Simulation summary

ordered Rb1.5K0.5Se (#115), at the lattice parameters of Rb3KS2 | HSE | mean nearest-neighbour (NN) spacing 3.327 angstrom | average Se-site bond length (8 nearest neighbors) 3.335 angstrom
K3AuO2 (Ibam), on the lattice of K3AgO2 | HSE | mean nearest-neighbour (NN) spacing 2.358 angstrom | average Au-site bond length (2 nearest neighbors) 2.054 angstrom
NiAs-type SnCu (P63/mmc), +2.4% biaxial strain in the (10-10) plane, other dimensions held | r²SCAN | mean nearest-neighbour (NN) spacing 2.650 angstrom | shortest bond length from Sn to its first coordination sphere 2.734 angstrom | longest Sn–neighbour distance in the first coordination sphere 2.740 angstrom
Ga2S2Se (#109) | r²SCAN (remark: doubtful: two programs disagree under PBEsol) | mean nearest-neighbour (NN) spacing 2.302 angstrom
MoTi5N6 (#123), at the lattice parameters of ZrTi5N6 | r²SCAN | mean nearest-neighbour (NN) spacing 2.136 angstrom | average Mo-site bond length (6 nearest neighbors) 2.171 angstrom
ordered In0.25Al0.75As (#25), at the lattice parameters of InAl3P4 | r²SCAN | mean nearest-neighbour (NN) spacing 2.392 angstrom | average As-site bond length (4 nearest neighbors) 2.418 angstrom
Cu2HgGeS2Se2 (Fmm2), on the lattice of Cu2HgSnS2Se2 | r²SCAN | mean nearest-neighbour (NN) spacing 2.392 angstrom | average Ge-site bond length (4 nearest neighbors) 2.370 angstrom
In2AlN3 (#164), biaxially strained by +2.4% in the (0001) plane, cell otherwise fixed | r²SCAN | mean nearest-neighbour (NN) spacing 2.240 angstrom | shortest bond length from N to its first coordination sphere 2.165 angstrom | longest N–neighbour distance in the first coordination sphere 2.344 angstrom
LiO (lithium peroxide) (#187), +1.5% [0001]/[11-20] shear strain | HSE | mean nearest-neighbour (NN) spacing 1.773 angstrom | shortest bond length from Li to its first coordination sphere 1.938 angstrom | longest Li–neighbour distance in the first coordination sphere 2.184 angstrom
2H-tungsten ditelluride, ε = +2% along [0001], all other strain components zero | r2SCAN+rVV10 | mean nearest-neighbour (NN) spacing 2.728 angstrom | shortest bond length from Te to its first coordination sphere 2.728 angstrom | longest Te–neighbour distance in the first coordination sphere 2.728 angstrom
WPtCd (#129), biaxially strained by +3% in the (001) plane, cell otherwise fixed | r²SCAN | mean nearest-neighbour (NN) spacing 2.789 angstrom | shortest bond length from Cd to its first coordination sphere 2.884 angstrom | longest Cd–neighbour distance in the first coordination sphere 3.411 angstrom
vacancy-ordered double perovskite Cs2ZrBr6 (Fm-3m), on the lattice of Rb2ZrBr6 | r²SCAN | mean nearest-neighbour (NN) spacing 2.892 angstrom | average Cs-site bond length (12 nearest neighbors) 3.808 angstrom
ZrTiSi (I4/mmm), +2.4% biaxial strain in the (001) plane, other dimensions held | r²SCAN | mean nearest-neighbour (NN) spacing 2.756 angstrom | shortest bond length from Zr to its first coordination sphere 2.824 angstrom | longest Zr–neighbour distance in the first coordination sphere 2.850 angstrom
ordered Hf0.5Ti0.5Al (#123), +3% [001]/[110] shear strain | r²SCAN | mean nearest-neighbour (NN) spacing 2.881 angstrom | shortest bond length from Ti to its first coordination sphere 2.881 angstrom | longest Ti–neighbour distance in the first coordination sphere 2.942 angstrom
BaCu2P4 (#70), at the lattice parameters of BaAu2P4 | HSE | mean nearest-neighbour (NN) spacing 2.404 angstrom | average Cu-site bond length (2 nearest neighbors) 2.286 angstrom
YZn4Ag (F-43m), on the lattice of YPd4Ag | r²SCAN | mean nearest-neighbour (NN) spacing 2.794 angstrom | average Zn-site bond length (6 nearest neighbors) 2.646 angstrom
ZnSiN2 (zinc silicon nitride) (#160), biaxially strained by -1.5% in the (10-10) plane, cell otherwise fixed | r2SCAN+D3(BJ) | mean nearest-neighbour (NN) spacing 1.755 angstrom | shortest bond length from Si to its first coordination sphere 1.631 angstrom | longest Si–neighbour distance in the first coordination sphere 1.631 angstrom
YScAlN3 (#156), ε = +1.6% along [1-100], all other strain components zero | r²SCAN | mean nearest-neighbour (NN) spacing 2.226 angstrom | shortest bond length from Al to its first coordination sphere 2.152 angstrom | longest Al–neighbour distance in the first coordination sphere 2.207 angstrom
La2Pt4ZnAg3 (#21), biaxially strained by +2% in the (100) plane, cell otherwise fixed | r²SCAN | mean nearest-neighbour (NN) spacing 2.794 angstrom | shortest bond length from Zn to its first coordination sphere 2.689 angstrom | longest Zn–neighbour distance in the first coordination sphere 2.876 angstrom
TiSSe (#62), at the lattice parameters of ZrSSe | r²SCAN | mean nearest-neighbour (NN) spacing 2.551 angstrom | average Ti-site bond length (7 nearest neighbors) 2.680 angstrom
Ge3P4 (#215), at the lattice parameters of Si3P4 | r²SCAN | mean nearest-neighbour (NN) spacing 2.312 angstrom | average Ge-site bond length (4 nearest neighbors) 2.312 angstrom
BiIn3Se6 (Pm), on the lattice of BiSb3Se6 | r2SCAN+D3(BJ) | mean nearest-neighbour (NN) spacing 2.691 angstrom | average In-site bond length (6 nearest neighbors) 2.866 angstrom
Al4RhNi (#139), at the lattice parameters of Mg4RhNi | r²SCAN | mean nearest-neighbour (NN) spacing 2.585 angstrom | average Al-site bond length (4 nearest neighbors) 2.585 angstrom
corundum vanadium(III) oxide, biaxially strained by -3% in the (10-10) plane, cell otherwise fixed | GGA-PBEsol | mean nearest-neighbour (NN) spacing 1.899 angstrom | shortest bond length from O to its first coordination sphere 1.899 angstrom | longest O–neighbour distance in the first coordination sphere 1.985 angstrom
Mg2HfZr7Zn2 (#107), ε = +3% along [001], all other strain components zero | r²SCAN | mean nearest-neighbour (NN) spacing 3.039 angstrom | shortest bond length from Hf to its first coordination sphere 2.913 angstrom | longest Hf–neighbour distance in the first coordination sphere 3.219 angstrom
ordered Sc2In0.5Al0.5 (#187), +3% [0001]/[1-100] shear strain | r²SCAN | mean nearest-neighbour (NN) spacing 2.922 angstrom | shortest bond length from Sc to its first coordination sphere 2.865 angstrom | longest Sc–neighbour distance in the first coordination sphere 3.324 angstrom
CdLa3O (#221), ε = +2% along [110], all other strain components zero | r²SCAN | mean nearest-neighbour (NN) spacing 2.763 angstrom | shortest bond length from La to its first coordination sphere 2.542 angstrom | longest La–neighbour distance in the first coordination sphere 2.567 angstrom
Ca4Po3Te (#221), biaxially strained by +3.6% in the (001) plane, cell otherwise fixed | r²SCAN | mean nearest-neighbour (NN) spacing 3.250 angstrom | shortest bond length from Ca to its first coordination sphere 3.250 angstrom | longest Ca–neighbour distance in the first coordination sphere 3.367 angstrom
RbIO3 (rubidium iodate) (#160) | HSE (remark: doubtful: two programs disagree under PBEsol) | mean nearest-neighbour (NN) spacing 2.057 angstrom
LuAg2In (#225), at the lattice parameters of ScAg2In | r²SCAN | mean nearest-neighbour (NN) spacing 2.918 angstrom | average Lu-site bond length (8 nearest neighbors) 2.918 angstrom
LaCoP (#109), biaxially strained by +1.6% in the (001) plane, cell otherwise fixed | r²SCAN | mean nearest-neighbour (NN) spacing 2.534 angstrom | shortest bond length from Co to its first coordination sphere 2.309 angstrom | longest Co–neighbour distance in the first coordination sphere 2.339 angstrom
ordered Mg0.2Zn0.8S (#82), at the lattice parameters of MgZn4Se5 | r²SCAN | mean nearest-neighbour (NN) spacing 2.460 angstrom | average S-site bond length (4 nearest neighbors) 2.479 angstrom